DFT results

Calculations on the (11-20) surface of BaBePH in P3m1 (17.9 Å film) with DFT (r2SCAN) yield a surface energy γ of 0.57 J m⁻².

With WC, we obtain for orthorhombic Cu<sub>2</sub>Lu<sub>2</sub>PbSe<sub>6</sub>Sr in Amm2, No. 38 a V/N of 23.0 Å3/atom.

Calculations on orthorhombic MoO<sub>8</sub>Pb<sub>3</sub> in Immm, No. 71 with SevenNet-l3i5 (machine-learned potential) yield a modulus of rigidity (Hill average) of 34.03 GPa, a Young's modulus (Voigt–Reuss–Hill average) of 90.42 GPa, a max. Γ phonon freq. (computed cell) of 623.5 cm-1, an isotropic Poisson ratio (VRH) of 0.329, a longitudinal sound velocity v<sub>l</sub> (polycrystalline) of 4.095 km/s and a S-wave velocity of the polycrystalline material of 2.070 km/s.

Calculations on Pd3AuSb8 in R-3 with hybrid DFT (HSE06) (remark: doubtful: it includes the strain energy of another functional's geometry) yield an E<sub>f</sub> of -0.35 eV atom⁻¹.

With r²SCAN+D3(BJ), we obtain for an ultrathin sheet of monoclinic Hf<sub>5</sub>SSe<sub>9</sub> in Cm, No. 8 (thickness of 2 layers) an ionisation energy of 5.95 eV.

Calculations on monoclinic As<sub>8</sub>Ca<sub>3</sub>Ni<sub>2</sub>Pd<sub>2</sub>Sr in Cm, No. 8 with DFT-PBEsol yield a V/N of 19.7 Å3/atom.

Calculations on tetragonal BiMg<sub>4</sub>Pd<sub>5</sub> in P4/mmm, No. 123 with MACE-MPA-0 (machine-learned potential) yield a C44 of 38.30 GPa and an isotropic Poisson ratio (VRH) of 0.358.

Calculations on a neutral nickel monovacancy (V<sub>Ni</sub>) (site 2 of 5) in tetragonal CrGaNi<sub>14</sub> in P4/mmm, No. 123 (simulation box of 32 atoms) with GAM yield a density of states within about 0.4 eV of the Fermi energy of 1.367 states/eV per atom, a spin polarization P close to the Fermi level of -44.30 %, a total spin moment m<sub>s</sub> of the cell of 18.97 μB and a largest local magnetic moment (spin contribution) of 2.622 μB.

Calculations on the (010) surface of LuBiO4 in C2/c (10.9 Å film) with PBEsol+D3(BJ) yield an electron affinity of 6.06 eV.

Calculations on rhombohedral Al<sub>3</sub>As<sub>5</sub>B<sub>2</sub>(11-20) in R3m, No. 160 (film thickness 7.5 Å) with DFT (r2SCAN) yield an ionisation energy of 5.39 eV.

Calculations on a (001) film of Sc2N (about 7 Å thick) with vdW-DF3-opt1 yield a density of states within about 0.2 eV of the Fermi energy of 1.129 states/eV per atom.

With HISS, we obtain for a neutral indium monovacancy (V<sub>In</sub>) (site 3 of 7) in rhombohedral As<sub>4</sub>In<sub>7</sub>PSb<sub>2</sub> in R3m, No. 160 (simulation box of 42 atoms) (remark: doubtful) a total spin moment m<sub>s</sub> of the cell of 0.500 μB and a largest local magnetic moment (spin contribution) of 0.100 μB.